1. dried amorphous SiO2, with strained, exposed Si and 1.4 free OH per nm², F atom (in C4F6; bonded to C; F-C 1.36 Å; one of 4 alike) of reacted hexafluorobutadiene (inserted into a surface Si-O bond), coverage 0.69 per nm²: r2SCAN ΔSCF on r2SCAN+rVV10 geometries (remark: not checked against measurements; one small patch, and a learned potential made the glass; the surface is metastable, as it has a lower form; other products may be lower) EB(F 1s) − EB(F 1s of gaseous C₄F₆, site bonded to C at 1.31 Å) -1.64 eV, initial-state part of the F 1s shift (relative to F bonded to C in gaseous C4F6, 1.31 Å from its heavy neighbour) -0.76 eV, final-state (screening) part of the F 1s shift (relative to F bonded to C in gaseous C4F6, 1.31 Å from its heavy neighbour) -0.88 eV
2. Br⁻ + GaBr₂·py channel in gas-phase DEA to the pyridine adduct GaBr₃·py, py: pyridine: r2SCAN-D4//ωB97X-D3(BJ) (remark: not checked against measurements) thermochemical reaction threshold ΔE(0 K) 0.46 eV